PET-OMat-S (machine-learned potential) gives AlGaPSb in Pm (superlattice, 1/1 stacking) a θD^el of 316.9 K.
PBE gives ZrNbC2 in P4/mmm a DOS within ~0.4 eV of EF of 0.315 states/eV per atom.
PBEsol predicts that Sn2GeSiO8 in Pm has a conduction-band effective mass of 0.24 m₀.
HSE03 predicts that GeSiO4 in P21 has a computed E_gap of 5.60 eV.
PBE predicts that Mn2Ni2SeSTe2 in P3m1 (superlattice, 1/1 stacking) (remark: doubtful) has a V/N of 18.3 Å³ per atom.
PBE predicts that Hf3Ta3Ti2 in Pmmm (superlattice, 1/1 stacking) has a calculated density of 12.56 g cm⁻³, a mean nearest-neighbour (NN) spacing of 2.874 angstrom, an a-axis lattice constant of 3.461 angstrom, a unit cell dimension b of 4.793 angstrom, a unit-cell edge length c of 9.357 angstrom and a mean nearest-neighbour (NN) distance of tantalum for a coordination number of 8 of 2.929 angstrom.
PBEsol gives zinc-blende AlP an a-axis lattice constant of 5.471 angstrom, a calculated density of 2.351 g cm⁻³, a mean nearest-neighbour (NN) spacing of 2.369 angstrom and a mean nearest-neighbour (NN) distance of phosphorus for a coordination number of 4 of 2.369 angstrom. Experiment gives it a = 5.463 Å (synthesised from stoichiometric elements, X-ray diffraction) and a density of 2.42 g/cm³ (zincblende, 298 K).
PBEsol predicts that Co2PdPtNi2 in P3m1 (superlattice, 2/2 stacking) has a V/N of 12.2 Å³ per atom.